Computed values

* wurtzite ZnO, Ag-H pair (Ag_Zn–H_i), charge +1, spin 1/2, about Cs symmetry, nucleus: Zn with 4 O at 1.96 to 2.01 Å, 3.76 Å from the atom with the most spin: HSE06 (remark: sensitive to the k-mesh; the isotropic part lacks core polarization) ⁶⁷Zn isotropic hyperfine interaction A_iso -4.67 MHz, ⁶⁷Zn dipolar hyperfine coupling T (A∥ = a_iso + 2T) 1.24 MHz
* beta-Ga2O3, Ti-Zn pair (Ti_Ga–Zn_Ga), charge +1, spin 1/2, on the Ga site with 4 O at a mean 1.84 Å and the Ga site with 6 O at a mean 2.00 Å, about C1 symmetry, nucleus: Zn with 4 O at 1.90 to 1.99 Å, part of the defect, 1.99 Å from the atom with the most spin: PBEsol on HSE06 geometries (remark: the isotropic part lacks core polarization) ⁶⁷Zn isotropic hyperfine interaction A_iso -9.91 MHz, ⁶⁷Zn dipolar hyperfine coupling T (A∥ = a_iso + 2T) -1.97 MHz
* monoclinic InGaZnO4 (space group P2/m, No. 10), Li-Sn pair (Li_Zn–Sn_Ga), Ga and Zn ordered in rows, charge +1, spin 1/2, about C1 symmetry, nucleus: Zn with 4 O at 1.92 to 1.97 Å, 2.57 Å from the atom with the most spin: DD-PBE0 on HSE06 geometries (remark: the isotropic part lacks core polarization) ⁶⁷Zn isotropic hyperfine interaction A_iso -14.6 MHz, ⁶⁷Zn dipolar hyperfine coupling T (A∥ = a_iso + 2T) 1.65 MHz
* rutile SnO2 (space group P4_2/mnm, No. 136), Al-Zn pair (Al_Sn–Zn_Sn), charge -2, spin 1/2, about Cs symmetry, nucleus: Zn with 5 O at 2.04 to 2.10 Å, part of the defect, 2.35 Å from the atom with the most spin: HSE06 (remark: the isotropic part lacks core polarization) ⁶⁷Zn isotropic hyperfine interaction A_iso -4.17 MHz, ⁶⁷Zn dipolar hyperfine coupling T (A∥ = a_iso + 2T) -0.16 MHz